Simulation summary

[rev-vdW-DF2] Ru(chd)(CO)2 adsorbed on Al/Ru-terminated RuAl(110), chd: 1,3-cyclohexadiene: adsorbate net charge from Bader charge analysis = -0.80 e, work function change upon adsorption at one adsorbate per 1.77 nm² = -0.25 eV, highest harmonic vibrational frequency of the adsorbate = 3107 cm-1